DFT results

4H-SiC (P63mc), As on Si's site next to Mg on Si's site, in its lowest form at each charge by HSE06 hybrid DFT (remark: not checked against measurements) → transition level above the valence band top at a hydrostatic volume change of -1.5% (0/-1) 0.861 eV, transition level above the valence band top at a hydrostatic volume change of +1.5% (0/-1) 0.853 eV, transition level above the valence band top at -2% biaxial strain in the (001) plane (0/-1) 0.847 eV, transition level above the valence band top at +2% biaxial strain in the (001) plane (0/-1) 0.722 eV, transition level above the valence band top at -1% strain under uniaxial stress along [100] in the most favourable orientation (0/-1) 0.829 eV, transition level above the valence band top at +1% strain under uniaxial stress along [100] in the most favourable orientation (0/-1) 0.836 eV
m-hafnium oxide, sulfur–tantalum complex (S_{O}–Ta_{Hf}), lowest-energy structure taken separately for each charge by HSE06 hybrid DFT (remark: the supercell may bias an open shell's anisotropy; not checked against measurements) → transition level above the valence band top at a hydrostatic volume change of -1.5% (0/-1) 4.936 eV, transition level above the valence band top at a hydrostatic volume change of +1.5% (0/-1) 4.858 eV, transition level above the valence band top at -2% biaxial strain in the (001) plane (0/-1) 5.000 eV, transition level above the valence band top at +2% biaxial strain in the (001) plane (0/-1) 4.803 eV, transition level above the valence band top at -1% strain under uniaxial stress along [100] (0/-1) 4.937 eV, transition level above the valence band top at +1% strain under uniaxial stress along [100] (0/-1) 4.838 eV
HZO (Pc), lanthanum–vacancy complex (La_{Zr}–Va_{O}), ordered alloy, ground-state structure in each charge state by HSE06 hybrid DFT (remark: the supercell may bias an open shell's anisotropy; not checked against measurements) → transition level above the valence band top at a hydrostatic volume change of -1.5% (+1/0) 3.952 eV, transition level above the valence band top at a hydrostatic volume change of +1.5% (+1/0) 3.947 eV, transition level above the valence band top at -2% biaxial strain in the (001) plane (+1/0) 3.997 eV, transition level above the valence band top at +2% biaxial strain in the (001) plane (+1/0) 3.923 eV, transition level above the valence band top at -1% strain under uniaxial stress along [100] (+1/0) 3.915 eV, transition level above the valence band top at +1% strain under uniaxial stress along [100] (+1/0) 3.974 eV
cubic yttrium oxide, zirconium–oxygen complex (Zr_{Y}–Oᵢ), lowest-energy structure taken separately for each charge by HSE06 hybrid DFT (remark: the supercell may bias an open shell's anisotropy; unreliable, as a carrier is only weakly bound; not checked against measurements) → transition level above the valence band top at a hydrostatic volume change of -1.5% (-1/-2) 5.640 eV, transition level above the valence band top at a hydrostatic volume change of +1.5% (-1/-2) 5.535 eV, transition level above the valence band top at -2% biaxial strain in the (001) plane in the most favourable orientation (-1/-2) 5.631 eV, transition level above the valence band top at +2% biaxial strain in the (001) plane in the most favourable orientation (-1/-2) 5.469 eV, transition level above the valence band top at -1% strain under uniaxial stress along [110] in the most favourable orientation (-1/-2) 5.593 eV, transition level above the valence band top at +1% strain under uniaxial stress along [110] in the most favourable orientation (-1/-2) 5.565 eV
low quartz (silica), sulfur–sulfur complex (S_{O}–S_{O}), lowest-energy structure taken separately for each charge by HSE06 hybrid DFT (remark: the supercell may bias an open shell's anisotropy; its two charges lie on unlike sites or axes; not checked against measurements) → transition level above the valence band top at a hydrostatic volume change of -1.5% (+1/0) 2.233 eV, transition level above the valence band top at a hydrostatic volume change of +1.5% (+1/0) 2.160 eV, transition level above the valence band top at -2% biaxial strain in the (001) plane (+1/0) 2.265 eV, transition level above the valence band top at +2% biaxial strain in the (001) plane (+1/0) 2.089 eV, transition level above the valence band top at -1% strain under uniaxial stress along [100] in the most favourable orientation (+1/0) 2.187 eV, transition level above the valence band top at +1% strain under uniaxial stress along [100] in the most favourable orientation (+1/0) 2.150 eV
gallium nitride, cadmium–zinc complex (Cd_{Ga}–Zn_{Ga}), lowest-energy structure taken separately for each charge by HSE06 hybrid DFT (remark: not checked against measurements) → transition level above the valence band top at a hydrostatic volume change of -1.5% (0/-1) 0.436 eV, transition level above the valence band top at a hydrostatic volume change of +1.5% (0/-1) 0.427 eV, transition level above the valence band top at -2% biaxial strain in the (001) plane (0/-1) 0.457 eV, transition level above the valence band top at +2% biaxial strain in the (001) plane (0/-1) 0.295 eV, transition level above the valence band top at -1% strain under uniaxial stress along [100] in the most favourable orientation (0/-1) 0.370 eV, transition level above the valence band top at +1% strain under uniaxial stress along [100] in the most favourable orientation (0/-1) 0.381 eV
bixbyite In2O3 (Ia-3), Zn on In's site next to Zn on In's site, in its lowest form at each charge by HSE06 hybrid DFT (remark: the pair may not be bound; its two charges lie on unlike sites or axes; not checked against measurements) → transition level above the valence band top at a hydrostatic volume change of -1.5% (0/-2) 1.709 eV, transition level above the valence band top at a hydrostatic volume change of +1.5% (0/-2) 1.695 eV, transition level above the valence band top at -2% biaxial strain in the (001) plane in the most favourable orientation (0/-2) 1.770 eV, transition level above the valence band top at +2% biaxial strain in the (001) plane in the most favourable orientation (0/-2) 1.714 eV, transition level above the valence band top at -1% strain under uniaxial stress along [110] in the most favourable orientation (0/-2) 1.728 eV, transition level above the valence band top at +1% strain under uniaxial stress along [110] in the most favourable orientation (0/-2) 1.711 eV